{"compound": "IrPd₁₂Pt₁₂Cu₇ intermetallic", "space_group": "#123", "method": "r2SCAN", "ρ_calc [g/cc]": 15.39, "formation energy ΔE_cp relative to the most competing phases [meV atom⁻¹]": 22, "DOS at the Fermi level [per eV per atom]": 0.98}
{"compound": "NiCr3Ru4(BO3)8", "space_group": "P-1", "method": "r2SCAN", "ρ_calc [g/cc]": 5.08, "formation energy ΔE_cp relative to the most competing phases [meV atom⁻¹]": 30, "atomisation energy per atom [eV/atom]": 6.02, "DOS at the Fermi level [per eV per atom]": 0.09}
{"compound": "Ga₂Al₂GeSb₂Te", "space_group": "#5", "method": "r²SCAN+rVV10", "ρ_calc [g/cc]": 4.79, "formation energy ΔE_cp relative to the most competing phases [meV atom⁻¹]": 13, "atomisation energy per atom [eV/atom]": 3.44}
{"compound": "niobium manganese silicide (NbMnSi)", "space_group": "#189", "method": "r2SCAN", "ρ_calc [g/cc]": 6.78, "formation energy ΔE_cp relative to the most competing phases [meV atom⁻¹]": 11, "atomisation energy per atom [eV/atom]": 5.38, "DOS at the Fermi level [per eV per atom]": 0.56}
{"compound": "Si₁₅BC₁₆", "space_group": "#8", "method": "r²SCANh", "ρ_calc [g/cc]": 3.18, "formation energy ΔE_cp relative to the most competing phases [meV atom⁻¹]": 76}
{"compound": "Cs3Ca2F7", "space_group": "P4/mmm", "method": "r²SCAN+rVV10", "ρ_calc [g/cc]": 4.28, "formation energy ΔE_cp relative to the most competing phases [meV atom⁻¹]": 0, "atomisation energy per atom [eV/atom]": 4.73}
{"compound": "magnesium iron oxide (MgFe₂O₄)", "space_group": "#20", "measured": "MgFe2O4 (spinel, Fd-3m): density 4.4 g/cm³", "method": "r2SCAN", "ρ_calc [g/cc]": 4.57, "formation energy ΔE_cp relative to the most competing phases [meV atom⁻¹]": -23, "atomisation energy per atom [eV/atom]": 5.28}
{"compound": "AgAlTe2", "space_group": "I-42d", "method": "r²SCAN+rVV10", "ρ_calc [g/cc]": 5.35, "formation energy ΔE_cp relative to the most competing phases [meV atom⁻¹]": -35, "atomisation energy per atom [eV/atom]": 3.36}